First-principles data

* OH-terminated α-cristobalite SiO2(101), 4.9 single SiOH/nm², reaction O-Mn(C5H5)* + HCOOH → O-Mn(O2CH)* + CpH (co-reactant's ligand exchange; following O-H* + MnCp2 → O-Mn(C5H5)* + CpH; the grafted Mn is bonded to one O and one OH of the surface), 1.63 nm² supercell: transition-state theory on HSE06-D3(BJ)//r²SCAN+rVV10 (remark: r2SCAN+rVV10 missed its lab check on barriers; the products lie above the transition state; the reference surface isn't in its lowest form; the reference surface relaxed to a lower form; the surface rearranged as it relaxed) log10 of the rate constant in s⁻¹ from the adsorbed state at 100 °C 8.0, log10 of the rate constant in s⁻¹ from the adsorbed state at 200 °C 9.1, log10 of the rate constant in s⁻¹ from the adsorbed state at 300 °C 9.8, log10 of the rate constant in s⁻¹ from the adsorbed state at 400 °C 10.3
* Si(100)(2×1) with two Cl atoms per dimer (one on each Si), etch step (*Si)2(*SiCl)SnCl → the surface without it + SnCl2(g) (SnCl2 leaving, with its neighbour's Cl; Sn in place of the reacting Si atom), cell area 1.18 nm²: transition-state theory on rev-vdW-DF2//r²SCAN+rVV10 (remark: r2SCAN+rVV10 missed its lab check on barriers; a structure isn't fully relaxed; for the first to leave a perfect terrace; the products lie above the transition state; the saddle may be that of another motion) log10 of the first-order rate constant (s⁻¹) for crossing the reaction barrier at 25 °C -39.9, log10 of the first-order rate constant (s⁻¹) for crossing the reaction barrier at 250 °C -16.3, log10 of the first-order rate constant (s⁻¹) for crossing the reaction barrier at 600 °C -3.7